Computed values

We ran OFR2 on Al₄TeS₅ (space group Imm2, #44) (remark: doubtful: it includes the strain energy of another functional's geometry) and found that its formation energy referenced to the I41md phases of Al₂S₃ and Al₂Te₃ is -18.63 meV atom⁻¹.